formula	space group	system	functional	result
wurtzite-derived MgGeN₂	-	-	r2SCAN meta-GGA	dNN(Ge–N) 1.85 Å; dNN(Mg–N) 2.07 Å
MgSeO₃	Pnma, No. 62	chlorine substitutional on oxygen, 8d site (0.18, 0.08, 0.36), growth conditions most favorable to the defect	r2SCAN with HSE06 band edges	defect formation energy at the valence band maximum (q = +1) 0.31 eV; defect formation energy at the valence band maximum (q = 0) 3.23 eV; defect formation energy at the valence band maximum (q = -1) 7.32 eV
Cu2IrO5	C2/c	(20-1) surface, ending in 0.5 O (out of 2 O) over O and O	r2SCAN meta-GGA	work function Φ 6.3 eV
Hf₀.₅Ag₀.₅	P6₃/mmc, No. 194	random solid solution	r2SCAN meta-GGA	average first-neighbour Ag–Ag interatomic distance 2.99 Å; average silver–hafnium nearest-neighbour (NN) separation 3.03 Å; average first-neighbour Hf–Hf interatomic distance 3.06 Å